| Crystal | Symmetry | Case | Method | Remark | Result |
|---|---|---|---|---|---|
| Zr3GaC | Cmcm | interstitial cobalt atom (Co_i) | r2SCAN | - | binding energy of an extra cobalt atom to the host lattice -2.04 eV; effective volume of one added cobalt atom 13.2 Å^3; M_tot(host cell + one Co atom) − M_tot(host cell) 0.32 μB |
| Nb5Ge | Cmmm | interstitial Co | r2SCAN | - | binding energy of an extra cobalt atom to the host lattice -1.98 eV; effective volume of one added cobalt atom 15.9 Å^3; M_tot(host cell + one Co atom) − M_tot(host cell) 0.00 μB |
| TaNb2B4 | Immm | interstitial cobalt atom (Co_i) | r2SCAN | with the framework broken | binding energy of an extra cobalt atom to the host lattice -5.86 eV |
| Cd2ZnSe2S | Cmc21 | interstitial cobalt atom (Co_i) | r2SCAN+rVV10 | may include the filling of a band | binding energy of an extra cobalt atom to the host lattice -2.81 eV |
| AlTaO4 | C2/m | interstitial cobalt atom (Co_i) | r2SCAN | with a doubt in its output | binding energy of an extra cobalt atom to the host lattice -3.33 eV |
| Zn3Te2Se | Cc | interstitial cobalt atom (Co_i) | r2SCAN+rVV10 | - | binding energy of an extra cobalt atom to the host lattice -2.82 eV; effective volume of one added cobalt atom 10.0 Å^3; M_tot(host cell + one Co atom) − M_tot(host cell) 1 μB |
| Ta2V2C3 | C2/m | interstitial cobalt atom (Co_i) | r2SCAN | - | binding energy of an extra cobalt atom to the host lattice -2.73 eV; effective volume of one added cobalt atom 11.1 Å^3; M_tot(host cell + one Co atom) − M_tot(host cell) 0.00 μB |
| MgZr3O | Cmcm | interstitial cobalt atom (Co_i) | PBEsol | - | binding energy of an extra cobalt atom to the host lattice -0.75 eV; effective volume of one added cobalt atom 6.8 Å^3; M_tot(host cell + one Co atom) − M_tot(host cell) 0.00 μB |
| ordered InAs0.875P0.125 | F-43m | interstitial cobalt atom (Co_i) | r2SCAN+rVV10 | - | binding energy of an extra cobalt atom to the host lattice -2.55 eV; effective volume of one added cobalt atom 17.1 Å^3; M_tot(host cell + one Co atom) − M_tot(host cell) 1.96 μB |
| Zr6C3O2 | C2/m | interstitial Co | r2SCAN | - | binding energy of an extra cobalt atom to the host lattice -1.68 eV; effective volume of one added cobalt atom 10.1 Å^3; M_tot(host cell + one Co atom) − M_tot(host cell) 0.00 μB |
| pyrite PtN2 | - | interstitial cobalt atom (Co_i) | r2SCAN | - | binding energy of an extra cobalt atom to the host lattice -8.80 eV; effective volume of one added cobalt atom 19.5 Å^3; M_tot(host cell + one Co atom) − M_tot(host cell) 1 μB |
| Ni5B2 | C2/c | interstitial cobalt atom (Co_i) | r2SCAN | - | binding energy of an extra cobalt atom to the host lattice -2.85 eV; effective volume of one added cobalt atom 13.5 Å^3; M_tot(host cell + one Co atom) − M_tot(host cell) 3.42 μB |
| Zr6As2O | C2/m | interstitial cobalt atom (Co_i) | r2SCAN | - | binding energy of an extra cobalt atom to the host lattice -1.12 eV; effective volume of one added cobalt atom 14.6 Å^3; M_tot(host cell + one Co atom) − M_tot(host cell) 0.00 μB |
| Hf2GaC | P63/mmc | interstitial cobalt atom (Co_i) | r2SCAN | with the framework broken | binding energy of an extra cobalt atom to the host lattice -0.31 eV |
| ordered Hf0.5Ti0.5N | R-3m | interstitial cobalt atom (Co_i) | PBEsol | - | binding energy of an extra cobalt atom to the host lattice -4.77 eV; effective volume of one added cobalt atom 16.0 Å^3; M_tot(host cell + one Co atom) − M_tot(host cell) 0.00 μB |
| Sc6IrO12 | R-3 | interstitial cobalt atom (Co_i) | r2SCAN | may include the filling of a band | binding energy of an extra cobalt atom to the host lattice 1.26 eV |
| akimotoite (MgSiO3) | R-3 | interstitial Co | r2SCAN | with the framework broken | binding energy of an extra cobalt atom to the host lattice -6.67 eV |
| anti-bixbyite Zn3N2 | - | interstitial cobalt atom (Co_i) | r2SCAN | may include the filling of a band, with the framework broken | binding energy of an extra cobalt atom to the host lattice -2.75 eV |
| MgAl6O10 | Cm | interstitial cobalt atom (Co_i) | r2SCAN | may include the filling of a band | binding energy of an extra cobalt atom to the host lattice -4.47 eV |
| Zr8CO3 | C2/m | interstitial cobalt atom (Co_i) | r2SCAN | - | binding energy of an extra cobalt atom to the host lattice -1.23 eV; effective volume of one added cobalt atom 12.3 Å^3; M_tot(host cell + one Co atom) − M_tot(host cell) 0.00 μB |